Simulation summary

We ran transition-state theory on optB88-vdW//r2SCAN+rVV10 on the reaction Ru(dmbd)(CO)3 → C9H9O3Ru* + H* (by C-H scission; Ru(dmbd)(CO)3 = tricarbonyl(2,3-dimethylbutadiene)ruthenium) at a full inhibitor layer of acetylacetone (enol) (bound by Hacac → C5H7O2* + ½ H2; 2.5 per nm²), less one molecule per cell, on clean Ru(0001) surface (1.57 nm² cell, gas at 10 Pa) (remark: not checked against measurements; the inhibitors move aside, over an unknown barrier; with estimated vibrations) and found that its log k (base 10, k in s⁻¹) for the surface reaction from the adsorbed state at 250 °C is 9.2.
We ran transition-state theory on rev-vdW-DF2//r2SCAN+rVV10 on the reaction MoOF4 → MoOF3* + F* at a full inhibitor layer of acetic acid (bound by AcOH + NH2* → C2H3O2* + NH3; 4.3 per nm²), less one molecule per cell, on a-Si3N4 surface bearing 4.3 NH2 groups and 4.3 NH groups per nm² (1.16 nm² cell, gas at 10 Pa) (remark: not checked against measurements; from a constrained structure, not a true saddle; its edge-sharing tetrahedra may be unusually reactive; one patch of a glass that a learned potential made; the slab has a lower form; the true top may be higher; with estimated vibrations) and found that its log k (base 10, k in s⁻¹) for the surface reaction from the adsorbed state at 400 °C is 4.6.
We ran transition-state theory on rev-vdW-DF2//r2SCAN+rVV10 on the reaction O-H* + AlMe2(OiPr) → O-AlMe(OiPr)* + CH4 (AlMe2(OiPr) = isopropoxodimethylaluminium) on a-Al2O3 with an OH site density of 7.2 sites/nm² (1.11 nm² cell, gas at 10 Pa) (remark: this method missed its lab check on sticking probabilities; includes a surface proton's move; one patch of a glass that a learned potential made; the slab has a lower form; with estimated vibrations) and found that its log k (base 10, k in s⁻¹) for the surface reaction from the adsorbed state at 250 °C is 6.9.
We ran transition-state theory on rev-vdW-DF2//r2SCAN+rVV10 on the reaction Mo(cht)(CO)3 → C10H7MoO3* + H* (by C-H scission; Mo(cht)(CO)3 = tricarbonyl(cycloheptatriene)molybdenum) at a full inhibitor layer of 3-hexyne (bound by hexyne → C6H9* + ½ H2; 3.4 per nm²) on clean W(110) surface (1.48 nm² cell, gas at 10 Pa) (remark: not checked against measurements; from a constrained structure, not a true saddle; the top may be a constrained point on the way into the layer; with estimated vibrations) and found that its log k (base 10, k in s⁻¹) for the surface reaction from the adsorbed state at 250 °C is -22.8.
When the reaction O-H* + SiH3(NSi2H6) → O-SiH2(NSi2H6)* + H2 on methylated a-SiO2 slab modeling SiOCH, bearing 2.8 Si-CH3 groups and 1.4 OH groups per nm² (1.45 nm² cell, gas at 10 Pa) is calculated with transition-state theory on optB88-vdW//r2SCAN+rVV10 (remark: r2SCAN+rVV10 missed its lab check on sticking probabilities; one patch of a glass that a learned potential made; the slab may have a lower form; with estimated vibrations), the log k (base 10, k in s⁻¹) for the surface reaction from the adsorbed state at 250 °C is -1.9.
We ran transition-state theory on ωB97M-V//r2SCAN+rVV10 on the reaction O-H* + HfCpCl3 → O-Hf(C5H5)Cl2* + HCl (HfCpCl3 = trichloro(cyclopentadienyl)hafnium) at a full inhibitor layer of bis(dimethylamino)dimethylsilane (bound by SiMe2(NMe2)2 + H* → SiC4H12N* + C2H7N; 1.7 per nm²), less one molecule per cell, on a-HfO2 with an OH site density of 6.7 sites/nm² (1.19 nm² cell, gas at 10 Pa) (remark: not checked against measurements; from a constrained structure, not a true saddle; one patch of a glass that a learned potential made; with estimated vibrations) and found that its log k (base 10, k in s⁻¹) for the surface reaction from the adsorbed state at 250 °C is 8.5.